DFT results

[HSE06 on r²SCAN geometries] InGaZnO4 in the amorphous phase, O atom (bonded to 1 In and 3 Zn; 2.66 Å from the defect) at an O vacancy holding one H (charge +1; as H on metal; the missing O was bonded to 1 In and 3 Zn; nearest metals Zn at 1.9 Å, Zn at 2.0 Å, In at 2.0 Å, Zn at 2.8 Å and Zn at 3.3 Å) (remark: such values missed their lab check; a learned potential made the glass; includes a lasting rearrangement of the glass): NQCC C_Q for ¹⁷O = 3.86 MHz
[r2SCAN meta-GGA] face-centered cubic Ir, F diffusing interstitially, path: the lowest for long-range travel (remark: the same calculation in PBEsol missed its lab check): activation volume for migration (positive when the barrier increases with pressure) = 0.2 Å3, minimum ∂E_m/∂ε_biax over orientations, (111) plane, tensile strain positive = -22 meV/%, maximum ∂E_m/∂ε_biax over orientations, (111) plane, tensile strain positive = 10 meV/%, smallest signed change in migration barrier per unit tensile strain over all orientations, uniaxial stress along [100] = -22 meV/%, max. dE_m/dε over orientations (uniaxial stress ∥ [100], tensile ε > 0) = 39 meV/%
[PBEsol ΔSCF on r²SCAN+rVV10 geometries] amorphous SiO2 with 4.1 OH per nm², O atom (in C3H9OSi; bonded to C and Si; accepting an H bond from O) of the adsorbed product of the step O-H* + SiMe3(OMe) → O-SiMe2(OMe)* + CH4, coverage 0.69 per nm² (remark: not checked against measurements; one small patch, and a learned potential made the glass; the surface is metastable, as it has a lower form; the product may have lower forms): core-level O 1s binding-energy shift (relative to O bonded to C and Si in gaseous SiMe3(OMe)) = 0.65 eV
[RPBE ΔSCF on r²SCAN+rVV10 geometries] clean (0001) surface of ruthenium, C atom (in C9H15Pt; bonded to 3 H and Pt; one of 3 alike) of the adsorbed product of the step Pt(MeCp)Me3 → C9H15Pt* + H* (Pt(MeCp)Me3 dissociates at a C-H bond of the ring's methyl), 0.99 nm⁻² coverage (remark: not checked against measurements; the product may have lower forms; a charge-transfer final state, so the main line may lie higher): C 1s photoemission binding-energy shift ΔE_b from the C site bonded to 3 H and Pt in the gas-phase MeCpPtMe3 precursor, corrected by adding the surface's pre-adsorption work function = 0.02 eV
[r2SCAN meta-GGA] baddeleyite-type HfO2, C–Sr complex (C_O–Sr_Hf), charge +4, at a 3-fold site of O, C1 symmetry, atom: the defect's C, with 3 O and 1 Hf as neighbours: largest principal self-force constant with all other atoms frozen = 75.0 eV/Å², second-largest eigenvalue of the single-atom Hessian (all other atoms frozen) = 66.3 eV/Å², minimum principal value of the onsite force-constant tensor Φ_ii (all other atoms clamped) = 25.1 eV/Å²
[r2SCAN meta-GGA] HfSiO4 (space group I4_1/amd), P–H complex (P_Si–H_i), charge 0, Cs symmetry, atom: the defect's P, with 1 H and 4 O as neighbours: Einstein wavenumber ν̃_E in the stiffest direction with the remaining atoms held fixed = 687 cm-1, Einstein wavenumber along the intermediate principal axis (all other atoms fixed) = 646 cm-1, lowest principal Einstein frequency of the atom with the rest of the lattice held fixed = 610 cm-1
[rev-vdW-DF2//r²SCAN+rVV10] amorphous Al2O3 with 7.2×10¹⁴ OH/cm², reaction O-H* + hexyne → O-(hexyne·H)* (hexyne = 3-hexyne), simulation cell cross-section 1.11 nm² (remark: r2SCAN+rVV10 missed its lab check on barriers; a lower path may exist; includes a surface proton's move; one patch of a glass that a learned potential made; the slab has a lower form): barrier height measured from the adsorbed state = 1.60 eV
[DD-RSH-CAM] hexagonal GaN, Er-on-Ga substitution (Er_Ga): nearest-neighbor Er-N distance (charge state 0) = 2.14 Å, displacement of Er from the lattice site in charge state 0 = 0.03 Å
[transition-state theory on ωB97M-V//r²SCAN+rVV10] β-Si3N4(0001) surface with OH and NH densities of 6.0 and 6.0 nm⁻², respectively, tricarbonyl(trimethylenemethane)ruthenium adsorbed, simulation cell cross-section 1.50 nm² (remark: not checked against measurements; the slab has a lower form): Arrhenius E_a for molecular desorption at 250 °C = 0.60 eV, 150 °C rate constant for desorption as the intact molecule, as log10(k/s⁻¹) = 10.2, 250 °C rate constant for desorption as the intact molecule, as log10(k/s⁻¹) = 11.6, 350 °C rate constant for desorption as the intact molecule, as log10(k/s⁻¹) = 12.5, 450 °C rate constant for desorption as the intact molecule, as log10(k/s⁻¹) = 13.1
[ωB97X-D3(BJ)] gaseous BI⁺, doublet, cation of: boron monoiodide: d(B–I) = 1.954 Å
[r²SCAN+rVV10] Cl substituting for Ti at the coincidence interface of C54 TiSi2(001) with two sheets of graphene, substituting for Ti 0.6 Å from the interface plane, one solute atom per 0.59 nm², matched at 1:4 surface cells, rotated by 0.1°, graphene strained by -2.8% and -3.4%, with a the shortest axis and c the longest (remark: not checked against measurements; an idealized interface, with no sites tried inside the graphene; the solute relaxes over 1 Å off that site): energy of the segregated solute minus that of the solute on a substitutional site in bulk TiSi2 = -4.23 eV
[HSE06-D3(BJ)//r²SCAN+rVV10] silicon (111) surface with one Si–H bond per top-layer atom, reaction Si-H* + InMe3 → Si-InMe2* + CH4 (ligand exchange on a hydrogen-ended surface), slab area 1.15 nm² per cell (remark: its k-points omit Γ, so the gap may be too wide): calculated pre-reaction bandgap of the thin slab with surface states included = 1.85 eV, E_HOMO − E_vac of the slab before the reaction step = -5.27 eV, vacuum-referenced LUMO level of the slab prior to the reaction = -3.42 eV, calculated gap between the highest occupied and lowest unoccupied levels of the thin slab at the transition state (surface states included) = 1.85 eV, calculated final-state band gap E_g of the thin slab (with surface states, without any gas-phase product) = 1.85 eV, E_HOMO (slab, vs. vacuum, after reaction, any gas product removed) = -5.08 eV
[PBEsol (partly with r²SCAN force constants) + T-matrix and Boltzmann transport] BN (space group F-43m), Ta on B's site, charge +2, no free-carrier scattering, 1e20 defects/cm³ (remark: the same calculation in r2SCAN missed its lab check on dopants that give free carriers; the defect's scattering is probably a little low; from a small supercell, whose images affect the defect strongly): ⟨τ_ph-def⁻¹⟩ at 3 THz (IFC perturbation only) = 1.3 ns⁻¹, ⟨τ_ph-def⁻¹⟩ at 4 THz (IFC perturbation only) = 4.9 ns⁻¹, ⟨τ_ph-def⁻¹⟩ at 6 THz (IFC perturbation only) = 43 ns⁻¹, ⟨τ_ph-def⁻¹⟩ at 8 THz (IFC perturbation only) = 300 ns⁻¹, ⟨τ_ph-def⁻¹⟩ at 12 THz (IFC perturbation only) = 210 ns⁻¹, ⟨τ_ph-def⁻¹⟩ at 16 THz (IFC perturbation only) = 140 ns⁻¹
[detailed balance with unit sticking on rev-vdW-DF2] BH2F adsorbed on the Mo(321) surface (remark: this method missed its lab check on binding energies): log10(k_des/s⁻¹) at 200 °C = -4.3, log10(k_des/s⁻¹) at 300 °C = -0.7, log10(k_des/s⁻¹) at 400 °C = 1.8
[HSE06 hybrid DFT] oxygen vacancy (V_O) in the vicinity of the Si4O5N2/Si(001) interface, 3.4 Å deep in the a-Si4O5N2 layer measured from interface 2, bonded to 2 Si (remark: one site in one model; this method missed its lab check): isotropic hyperfine coupling constant A_iso of the 29Si nucleus with the most spin density, charge state +1 = -1028.0 MHz
[rev-vdW-DF2//r²SCAN+rVV10] bare tungsten(110), reaction Hf(NMe2)4 → Hf(NMe2)3* + NMe2* (Hf(NMe2)4 = tetrakis(dimethylamido)hafnium) at a full inhibitor layer of (diethylamino)trimethylsilane (bound by SiMe3(NEt2) → SiC7H18N* + ½ H2; 2.0 per nm²), simulation cell cross-section 1.48 nm² (remark: not checked against measurements; an unconfirmed saddle; its electronic state is in doubt; other bonds change too; the inhibitors move aside, over an unknown barrier): barrier height measured from the adsorbed state = 2.23 eV
[RPBE//rev-vdW-DF2] conversion of the ring species cyclo[CCHCH2CHCHCHCH2CH]* to cyclo[CCCH2CHCHCHCH2CH]* with release of H* onto Rh(111): barrier height from the adsorbed reactant to the transition state = 0.50 eV
[HSE06 on r²SCAN geometries] amorphous indium-zinc oxide (1:3 In:Zn), O atom (bonded to 1 In and 3 Zn at 1.91 to 2.22 Å), pristine structure from quench run 3 (remark: such values missed their lab check; a learned potential made the glass): NQCC C_Q for ¹⁷O = 1.37 MHz
[HSE06 hybrid DFT] O vacancy with 2 added H atoms near the amorphous Al2O3/bixbyite In2O3(001) interface, at a depth of 7.3 Å from interface 1 in bixbyite In2O3 (remark: one site in one model; the passivant doesn't stay bonded at the defect; this method missed its lab check): isotropic hyperfine coupling constant A_iso of the 115In nucleus with the most spin density, charge state +3 = 801.9 MHz
[scalar-relativistic ωB97M-V] O + Hf system (two neutral atoms in free space), lowest state found, E(AB) − E(A) − E(B) (remark: not checked against measurements; lacks spin-orbit coupling, which matters here): pair interaction energy at an interatomic distance of 1.4 Å = -3.774 eV, pair interaction energy at an interatomic distance of 1.5 Å = -6.585 eV
[HSE06-D3(BJ)//r²SCAN+rVV10] native copper oxide modeled as Cu2O(100) with 5.6 bridging OH nm⁻², reaction C6H11* + H2O → C6H12O + H* at a full inhibitor layer of 3-hexyne (bound by hexyne + H* → C6H11*; 2.8 per nm²), simulation cell cross-section 1.43 nm² (remark: r2SCAN+rVV10 missed its lab check on layers' densities and losses): reaction energy with the products still adsorbed, referenced to the separated reactants = -0.37 eV, reaction energy from the separated reactants to the separated products = 1.58 eV, ΔE_rxn (separated reactants → separated products, surface annealed) = 0.40 eV, byproduct desorption energy, E_des = 1.95 eV
[DFT-LDA] bilayer of α-In2Se3-type Ga2S3 (fourfold side up) on α-In2Se3-type Ga2S3 (fourfold side down) in AbBcA CaBbC stacking, sites labeled bottom to top, uppercase for anions and lowercase for cations (remark: not checked against measurements): valence band edge referenced to the upper vacuum level = -5.377 eV, E_CBM w.r.t. the vacuum above the top surface = -3.892 eV